* La2Pd6B in P-3m1, no. 164, neutral Pd-on-La antisite defect (PdLa), 27-atom simulation cell: HSE near-Fermi-level density of states (DOS, window half-width ≈ 0.4 eV) 0.240 states/eV per atom
* iridium(IV) oxide in P42/mnm, no. 136, (100) surface, 11.2 Å thin film: GGA-PBEsol (remark: doubtful: the cells may differ in a second way, such as a distortion that only some of them made, so their differences needn't come from the stated change) near-Fermi-level density of states (DOS, window half-width ≈ 0.2 eV) 0.797 states/eV per atom
* marcasite-type osmium ditelluride, (100) surface, 10.5 Å thin film: r²SCAN mean nearest-neighbour distance 2.579 Å, film thickness measured between the outermost atomic centers 10.33 Å, closest atom–atom distance 2.511 Å
* SrPt2CuSi2 in P-3m1, no. 164, (10-10) surface, 3.6 Å thin film: r2SCAN+SOC (remark: doubtful: it includes the strain energy of another functional's geometry) γ_surf 1.66 J/m2
* CuIn2PSe2 in I-4m2, no. 119, (100) surface, 8.2 Å thin film: HSE12 electron affinity 4.23 eV
* MgPtPdAu in Pmmm, no. 47, neutral Au vacancy defect (VAu), 32-atom cell, chemical potentials of the pure elements: rev-vdW-DF2 (remark: doubtful: it includes the strain energy of another functional's geometry) energy of formation 1.67 eV
* ZnCu4NiSe8 in R3m, no. 160: PET-OMat-S (machine-learned potential) bulk modulus B_0 79 GPa
* MgHgZn2Se4 in I-42m, no. 121, Bi on the Se site (BiSe), 1 of 16 replaced: GGA-PBEsol (remark: doubtful) substitutional energy 2.46 eV
* Bi2InSbTe6 in Imm2, no. 44, (010) surface, 6.3 Å thin film: GGA-PBEsol electron work function 4.22 eV
* SrMgPd4Sn2 in R-3m, no. 166, (11-20) surface, 4.5 Å thin film: HSE12s electron work function 3.78 eV
* Mg3PdAl3Ge2 in P-62m, no. 189: GGA-PBEsol formation energy per atom -0.38 eV/atom
* wurtzite gallium monophosphide in P63mc, no. 186, Se on the Ga site (SeGa), 1 of 24 replaced: r2SCAN+D3(BJ) total spin magnetic moment of the cell 1 μ_B, maximum spin magnetic moment on a single atom 0.199 μ_B
* YLuCu2C2 in Fmmm, no. 69: LDA+SOC calculated band gap 0.00 eV
* BaBiS2F in P4/nmm, no. 129: r2SCAN+SOC volume per atom 24.9 A^3/atom
* rhombohedral bismuth iron oxide, Hf on the Fe site (HfFe), 1 of 6 replaced: PBEsol+DMFT largest long-lived d-shell local moment in the paramagnetic state 4.750 μ_B, largest instantaneous d-shell magnetic moment 4.773 μ_B
* PtSeTe in P21/m, no. 11, (010) surface, 5.9 Å thin film: PET-OMAD-S (machine-learned potential) γ_surf 0.84 J/m2